Formula, Space group, Case, Functional, Remark, Defect formation enthalpy ΔH_f [eV]
orthorhombic Cd5 Rh2, "Pbam, orthorhombic", "neutral Cd vacancy defect (Vac_Cd) (site 3 of 3), in the rhodium-rich limit, using a cell of 28 atoms", PET-OMat-S (machine-learned potential), -, 0.92
monoclinic K1 S5 Ta1, "P2₁/c, monoclinic", "neutral S vacancy defect (Vac_S) (site 5 of 10), 56-atom supercell, elemental reference states", PBEsol, -, 0.66
tetragonal Br4 S1 Tl6, "P4/mnc, tetragonal", "neutral S vacancy defect (Vac_S), 44-atom supercell, elemental reference states", r2SCAN, -, 2.73
Sn3GeSi2N8, R3m, "neutral Sn-on-Si antisite (4-fold site), 28-atom cell, from the pure elements", optB88-vdW, doubtful: it includes the strain energy of another functional's geometry, 2.55
hexagonal In3 Ir1 Rh1 Ti3, "P-6, hexagonal", "neutral antisite Rh on the In sublattice (Rh_In), 24-atom supercell, elemental reference states", HSE06, doubtful: it includes the strain energy of another functional's geometry, -0.48
YAu2Al2, I4/mmm, "neutral Al vacancy, 25-atom cell, from the pure elements", PBEsol, -, 1.76
tetragonal Ga9 In2 Mg1, "P4/mmm, tetragonal", "neutral antisite In on the Ga sublattice (In_Ga) (site 1 of 4), 24-atom supercell, elemental reference states", PET-OMAD-S (machine-learned potential), -, 0.18
Ag5Al, P4/mmm, "neutral Al interstitial, 24-atom cell, Ag-rich", r2SCAN+D3(BJ), -, 2.78
Ge3Si4, R-3m, "neutral Ge interstitial, 42-atom cell, Si-rich", SOGGA11, doubtful: it includes the strain energy of another functional's geometry, 3.20
hexagonal Cd1 Mg1 Se3 Zn1, "P6₃mc, hexagonal", "neutral H interstitial (Hᵢ), 36-atom supercell, elemental reference states", PET-MAD-S 1.6 (machine-learned potential), -, 2.03
CaCo5Zn7, C2, "neutral Zn-on-Co antisite (next to 4 Co and 6 Zn), 26-atom cell, from the pure elements", r2SCAN, -, -0.22
SrMg6In6, C2/m, "neutral Mg vacancy (site 2 of 3), 26-atom cell, from the pure elements", PBEsol, doubtful, 0.69